First-principles data

* orthorhombic Cu4GdSc (Pmma, #51): HSE12s (remark: doubtful: it includes the strain energy of another functional's geometry) energy relative to the Pmna ordering -8.838 meV atom⁻¹